| Compound | Space group | Method | Density ρ [g/cm^3] | E_hull (compound itself excluded from the hull) [meV atom⁻¹] | Atomisation energy per atom [eV/atom] | DOS at the Fermi level [per eV per atom] | experimental value |
|---|---|---|---|---|---|---|---|
| Zr₂Te₃S₃ | #6 | r²SCAN+rVV10 | 5.26 | 177 | 4.64 | 0.19 | - |
| AlMgSi | #62 | DFT-r2SCAN | 2.51 | 77 | 3.35 | 0.24 | - |
| zinc-blende HgTe | - | r²SCAN+rVV10 | 7.84 | -157 | 1.78 | 0.00 | density 8.08 g/cm³ (single crystal, 298 K), cohesive energy 295 kJ/mol (heats of formation) |
| MoZrN₂ | #62 | DFT-r2SCAN | 8.11 | -34 | 6.51 | 0.29 | - |